formula & space group & case & functional & remark & result & experimental value \\
\hline
FeSbO4 & F222 & neutral Fe interstitial, 36-atom cell & r2SCAN & doubtful: the moment doesn't fit the electron count, so bands are partly filled on this k-mesh & total spin moment per cell 4.184 μ_B; maximum atom-resolved spin moment 3.746 μ_B & - \\
SnPtSe4 & P2/m & - & LDA & - & cell volume per atom 21.7 A^3/atom & - \\
Mg2Sb2SeS5 & - & 2D form & PBE+D3 & doubtful: it includes the strain energy of another functional's geometry & mixing enthalpy ΔH_mix with respect to MgSbSe3 and MgSbS3 in the same 2D structure 0.688 meV per atom & - \\
orthorhombic InCr3O4Cl4 & No. 25 & 2D form, 2 layers & r²SCANh & doubtful & electron affinity 4.23 eV & - \\
Bi2Sb2S3TeSe2 & Cm & - & LDA & - & Bi2Sb2S3Te3–Bi2Sb2S3Se3 mixing energy (Cm endmembers as reference) 5.786 meV per atom & - \\
β-Bi2Pd & - & Vac(Bi)×, 27-atom cell, Pd-rich & PBE+D3(BJ) & - & defect formation energy 0.59 eV & - \\
InAlN2 & P3m1 & neutral In vacancy, 36-atom cell, from the pure elements & PET-OMat-S (machine-learned potential) & - & defect formation energy 5.71 eV & - \\
Hf2ZrSe5Te & - & 2D form & PBEsol & - & cell length a 3.740 Å; length of lattice vector b 19.47 Å; distance between the outermost atomic planes 3.466 Å & - \\
monoclinic Sc5GaN6 & No. 12 & Sn(Sc) (site 1 of 3), 1 in 10 & r2SCAN & doubtful: it includes the strain energy of another functional's geometry & ΔE_sub 5.61 eV & - \\
MnP-type nickel monosilicide & No. 62 & (001) surface, 11.2 Å film & r2SCAN & - & work function Φ 4.50 eV & NiSi (Pnma): work function 4.84 eV \\
cubic MnZn & No. 221 & - & PBEsol & - & D(E) averaged from about 0.2 eV below to about 0.2 eV above EF 0.514 states/eV per atom; average band velocity magnitude at EF 2.812 10⁵ m/s; spin polarisation of the electronic states near the Fermi level -50.84 %; maximum atom-resolved spin moment 2.787 μ_B & Mn0.50Zn0.50 (alloy, β1, CsCl type, Pm-3m): ordered moment 3.4 μB (for Mn, canted, total Mn moment, neutron diffraction) \\
tetragonal CuPt & No. 123 & - & PBEsol & doubtful: the cell and its end members may not have kept one structure & mixing energy relative to Pt and Cu in the Fm-3m structure -113.7 meV per atom & - \\
In3GaP2As2 & P3m1 & neutral Ga interstitial, 32-atom cell, from the pure elements & PBEsol & doubtful & defect formation energy 1.70 eV & - \\
triclinic CdZnNbVO7 & No. 1 & - & AM05 & - & cell volume per atom 13.8 A^3/atom & - \\
trigonal TiSeS & No. 164 & Bi(Se), 12.5% Bi & LDA & - & D(E) averaged from about 0.4 eV below to about 0.4 eV above EF 0.402 states/eV per atom & - \\
hexagonal VNbS4 & No. 187 & - & PBE+D3(BJ) & - & D(E) averaged from about 0.4 eV below to about 0.4 eV above EF 0.606 states/eV per atom; spin polarisation of the electronic states near the Fermi level -13.64 %; maximum atom-resolved spin moment 0.713 μ_B & - \\
Ga2O3 (gallium(III) oxide) & - & thin film exposing the (0001) face, about 9 Å thick, with In for the outermost Ga & PBE & - & calculated VBM–CBM gap 1.75 eV & - \\
rocksalt indium phosphide & No. 225 & (001) surface, 16.4 Å film & PBEsol & - & average nearest-neighbor distance 2.697 Å; z_max − z_min of the slab's atomic positions 13.81 Å; separation of the closest pair of atoms 2.688 Å & - \\
Ge4SSe2Te & - & 2D form & PBEsol & - & electron affinity 3.38 eV & - \\
monoclinic Sc3In2N5 & No. 12 & (100) surface, 18.4 Å film & PBE & - & work function Φ 5.03 eV & - \\
monoclinic Ni2PAsS2 & No. 4 & - & PBE & - & cell volume per atom 14.9 A^3/atom & - \\
B20 RhSn & - & (001) surface, 5.1 Å film & PBEsol & - & D(E) averaged from about 0.2 eV below to about 0.2 eV above EF 0.507 states/eV per atom & - \\
HfSn & P213 & (001) surface, 5.6 Å film & PBE & - & calculated VBM–CBM gap 0.00 eV & - \\
monoclinic GeSiO4 & No. 4 & - & GLLB-SC & - & calculated VBM–CBM gap 7.34 eV & - \\